| Formula | System | Method | Remark | Harmonic wavenumber [cm-1] |
|---|---|---|---|---|
| Q³ α-cristobalite SiO2(101) surface (4.9 SiOH nm⁻²) | band of the rock of CH3 bonded to Si (mixed with the antisymmetric Si-C stretch of CH3 bonded to Si; the 3rd highest in wavenumber of 3 such; one mode per cell) at the reacting site before the step O-SiMe3* + BCl3 → O-BCl2* + SiMe3Cl (earlier: SiMe3(NMe2) binds at O-H and loses NMe2 as HNMe2), cell area 1.6 nm² | rev-vdW-DF2 | such values missed their lab check in r2SCAN+rVV10 | 678 |